DFT results

We ran LDA on rhombohedral ordered CdSi$_{0.5}$Ge$_{0.5}$O$_{3}$ in No. 148 (R-3-ordered, unlike-pair fraction 100%) (remark: doubtful: it includes the strain energy of another functional's geometry) and found that its energy of formation is -2.16 eV/atom.